Simulation summary

At the transition-state theory on r2SCAN+rVV10 level, tetrakis(dimethylamido)hafnium adsorbed on a full inhibitor layer of (dimethylamino)trimethylsilane (bound by SiMe3(NMe2) + H* → SiC3H9* + C2H7N; 3.1 per nm²) on hydroxylated monoclinic HfO2(-111), with 2.3 terminal OH and 2.3 bridging OH per nm² (1.31 nm² cell, gas at 10 Pa) (remark: not checked against measurements; with estimated vibrations) shows a log10 of the equilibrium fractional coverage by the intact molecule at 250 °C, ignoring reactions of -9.7.
According to rev-vdW-DF2//r2SCAN+rVV10, dimethylbis(methylcyclopentadienyl)hafnium adsorbed on a full inhibitor layer of bis(dimethylamino)dimethylsilane (bound by SiMe2(NMe2)2 → SiC4H12N* + C2H6N*; 1.3 per nm²) on bare (110) face of tungsten (1.48 nm² supercell) (remark: not checked against measurements) has a molecular ΔE_ads (negative for binding) of -0.58 eV.
At the r2SCAN+rVV10 level, the reaction [CH2O3S]H* + RuO4 → [CH2O3S]ORuO2(OH)* at a full inhibitor layer of methanesulfonic acid (bound by MeSO3H → CH3SO3* + ½ H2; 5.6 per nm²) on pristine TiN(100) (1.78 nm² supercell) (remark: not checked against measurements; an unconfirmed saddle; its electronic state is in doubt) shows an ETS − E(separated reactants) of 0.90 eV.
According to transition-state theory on optB88-vdW//r2SCAN+rVV10, bis(cyclopentadienyl)dimethylhafnium adsorbed on a full inhibitor layer of acetylacetone (enol) (bound by Hacac → C5H7O2* + ½ H2; 2.5 per nm²), less one molecule per cell, on bare (0001) face of ruthenium (1.57 nm² supercell) (remark: not checked against measurements; with estimated vibrations) has an Arrhenius activation energy for molecular desorption (250 °C) of 1.32 eV, a log10 of the rate coefficient for molecular desorption in s⁻¹ at 150 °C of 4.6, a log10 of the rate coefficient for molecular desorption in s⁻¹ at 250 °C of 7.6 and a log10 of the rate coefficient for molecular desorption in s⁻¹ at 350 °C of 9.7.
At the rev-vdW-DF2//r2SCAN+rVV10 level, the reaction AlH3(NMe3) → AlH3* + NMe3* (AlH3(NMe3) = trihydrido(trimethylamine)aluminium) at a full inhibitor layer of butanethiol (bound by BuSH → C4H9S* + ½ H2; 6.1 per nm²) on bare (111) face of copper (1.48 nm² supercell) (remark: not checked against measurements; includes a rearrangement of the surface; other bonds change too; the inhibitors move aside, over an unknown barrier) shows a reaction energy from the separated reactants to the adsorbed products of -0.32 eV.
At the transition-state theory on ωB97M-V//r2SCAN+rVV10 level, the reaction [C6H5O]* + Ru(EtCp)2 → EtCp* + [C6H5O]Ru(EtCp) (Ru(EtCp)2 = bis(ethylcyclopentadienyl)ruthenium) at a full inhibitor layer of phenol (bound by phenol + OH* → C6H5O* + H2O; 4.1 per nm²), less one molecule per cell, on amorphous SiO2 with 4.1 OH per nm² (1.45 nm² cell, gas at 10 Pa) (remark: not checked against measurements; from a constrained structure, not a true saddle; one patch of a glass that a learned potential made; the final products' energy is unknown; the slab has a lower form; with estimated vibrations) shows a log10 of the site-normalized net reaction rate in s⁻¹ at 150 °C, with competing channels neglected of -48.0, a log10 of the site-normalized net reaction rate in s⁻¹ at 250 °C, with competing channels neglected of -39.4 and a log10 of the site-normalized net reaction rate in s⁻¹ at 350 °C, with competing channels neglected of -33.6.